Calculated properties

- Pca2_1 Hf0.5Zr0.5O2:(La,Gd) with 6.25% La and 6.25% Gd on the cation sublattice and 3.12% charge-compensating V_O on the O sublattice, stress-free, Hf14Zr14La2Gd2O62 SQS supercell, one configuration: r2SCAN (remark: not checked against measurements) Hill bulk modulus 194 GPa, Hill shear modulus 86 GPa